MACE-MPA-0 (machine-learned potential) run on Be6Hg2Mg3ZnTe12 (space group Cm) finished: enthalpy of mixing ΔH_mix from the P3m1 end members Be3HgZn2Te6 and Be3HgMg2Te6 = 2.282 meV atom⁻¹
SG4 run on (10-10) ordered InP0.25As0.75 surface (space group R-3m), 5.7 Å film (remark: doubtful: it includes the strain energy of another functional's geometry) finished: specific surface energy = 0.55 J/m²
DFT-PBEsol run on (10-10) Sc2PdGa3 surface (space group P63/mmc), 13.7 Å film finished: calculated band-gap energy = 0.00 eV
DFT-PBEsol run on CsCuF3 (space group P4/mbm), (100) surface, 9.7 Å film finished: D(E) averaged from about 0.2 eV below to about 0.2 eV above E_F = 0.199 states/eV per atom, spin polarisation in the vicinity of the Fermi level = 0.44 %, largest atomic spin magnetic moment = 0.158 Bohr magnetons
DFT (LDA) run on (110) Zr5Ru surface (space group P4/mmm), 9.2 Å film finished: calculated band-gap energy = 0.00 eV
DFT (r2SCAN) run on V5MnSi2 (space group P-4m2), nickel-on-silicon substitution, 1 in 8 finished: D(E) averaged from about 0.4 eV below to about 0.4 eV above E_F = 0.869 states/eV per atom
hybrid DFT (HSE06) run on (101) Ca5Pd4Au surface (space group P4/mmm), 13.7 Å film finished: D(E) averaged from about 0.2 eV below to about 0.2 eV above E_F = 0.377 states/eV per atom
DFT (r2SCAN) run on Co3NiAg2Al15 (space group Cm) (remark: doubtful: it includes the strain energy of another functional's geometry) finished: E_f = -0.11 eV per atom
DFT-PBEsol run on (001) ZrTa2C3 surface (space group I4/mmm), 13.5 Å film finished: specific surface energy = 1.86 J/m²
r2SCAN-L run on PtSn2 (space group P21/c) finished: calculated band-gap energy = 0.00 eV
DFT-PBEsol run on RbNbS3 (space group Cm), arsenic-on-sulfur substitution (site 3 of 4), 1 in 18 finished: net spin magnetic moment per cell = 1 Bohr magnetons, largest atomic spin magnetic moment = 0.372 Bohr magnetons
LDA (VWN) run on Zr2TaSi2 (space group P4/mbm) finished: D(E) averaged from about 0.2 eV below to about 0.2 eV above E_F = 0.417 states/eV per atom
DFT (LDA) run on (10-11) YTi6Sn4 surface (space group R-3m), 14.5 Å film finished: work function φ = 3.99 eV
DFT-PBEsol run on Cu14ZnGe (space group Amm2), neutral vacant copper site (site 1 of 7), 48-atom cell finished: D(E) averaged from about 0.4 eV below to about 0.4 eV above E_F = 0.316 states/eV per atom
r2SCAN+D3(BJ) run on In5AlP2As4 (space group P3m1), Ti substituting for In (site 2 of 5), 5% Ti finished: net spin magnetic moment per cell = 1 Bohr magnetons, largest atomic spin magnetic moment = 0.807 Bohr magnetons
DFT (r2SCAN) run on CuTiZrS4 (space group Imma), neutral vacant titanium site, 28-atom cell (remark: doubtful: the average over energy may be far from the value at the Fermi level itself, and can even change the other way) finished: D(E) averaged from about 0.4 eV below to about 0.4 eV above E_F = 0.191 states/eV per atom
DFT (r2SCAN) run on Ti3Mn2 (space group P4/mmm), rhenium-on-manganese substitution (site 1 of 2), 1 in 16 (remark: doubtful) finished: largest atomic spin magnetic moment = 2.660 Bohr magnetons
hybrid DFT (HSE06) run on (001) CdSe surface (space group P42/mnm), 4.3 Å film finished: ionization potential = 6.55 eV [experimental value: CdSe (P63mc): ionisation energy 6.65 eV]
DFT-PBEsol run on Sc3RuGa2Al3 (space group P-62m) (remark: without LO-TO splitting) finished: highest optical phonon frequency at Γ = 381 cm⁻¹
DFT-PBEsol run on cubic BaSnO3 (space group Pm-3m), magnesium-on-tin substitution, 1 in 8 (remark: doubtful: the moment doesn't fit the electron count, so bands are partly filled on this k-mesh) finished: net spin magnetic moment per cell = 0.954 Bohr magnetons, largest atomic spin magnetic moment = 0.083 Bohr magnetons
optB88-vdW run on Zr4CuP (space group P4/mcc), neutral Cu vacancy, 24-atom cell finished: D(E) averaged from about 0.4 eV below to about 0.4 eV above E_F = 0.936 states/eV per atom
hybrid DFT (HSE06) run on AgAlO2 (space group P63/mmc), tungsten-on-silver substitution, 1 in 8 (remark: doubtful: it includes the strain energy of another functional's geometry) finished: substitution energy = 3.29 eV
DFT-PBEsol run on Hf10Pd5Pt (space group Cmmm), close pair finished: D(E) averaged from about 0.4 eV below to about 0.4 eV above E_F = 0.759 states/eV per atom, pair binding energy (negative = bound) = 0.059 eV
vdW-DF2 run on IrNi2AgO6 (space group R3), cobalt-on-nickel substitution (3-fold site), 12.5% Co finished: D(E) averaged from about 0.4 eV below to about 0.4 eV above E_F = 0.710 states/eV per atom, spin polarisation in the vicinity of the Fermi level = 3.25 %, net spin magnetic moment per cell = 7.936 Bohr magnetons, largest atomic spin magnetic moment = 1.003 Bohr magnetons
SevenNet-l3i5 (machine-learned potential) run on ZrTi2Fe3 (space group P4/mmm) finished: G_H = 45.99 GPa, VRH Young's modulus = 126.1 GPa, elastic stiffness coefficient c11 = 260.2 GPa, elastic stiffness coefficient c12 = 100.0 GPa, elastic stiffness coefficient c13 = 118.8 GPa, elastic stiffness coefficient c33 = 272.5 GPa
HSEsol run on Ta2Au (space group Fmmm) finished: D(E) averaged from about 0.2 eV below to about 0.2 eV above E_F = 0.501 states/eV per atom, average band velocity magnitude at E_F = 6.129 10⁵ m/s
hybrid DFT (HSE06) run on InGa2Al3P6 (space group P-4m2), neutral Ga-on-Al antisite (site 1 of 2), 24-atom cell, from the pure elements (remark: doubtful: it includes the strain energy of another functional's geometry) finished: ΔE_f = 0.43 eV
PBEsol+DMFT run on KMnCO3F (space group P-6c2), Au substituting for Mn, 1 in 6 (remark: not the ground state) finished: largest long-lived d-shell local moment in the paramagnetic state = 4.884 Bohr magnetons, max. instantaneous d moment = 4.895 Bohr magnetons
DFT-PBEsol run on YScN2 (space group C2/m), (010) surface, 5.0 Å film finished: specific surface energy = 2.73 J/m²
HSE12 run on ordered Sc0.5Al0.5N, (001)-oriented film, about 8 Å thick ({100} on the underlying cubic axes), with Ga for the outermost Sc finished: ionization potential = 5.41 eV
EV93 run on Nb2W2O11 (space group R-3m), 2D slab, 1 layer finished: ionization potential = 8.58 eV
DFT-PBEsol run on MgRuIrGe (space group F-43m), neutral ruthenium-on-iridium antisite defect, 32-atom cell finished: D(E) averaged from about 0.4 eV below to about 0.4 eV above E_F = 0.540 states/eV per atom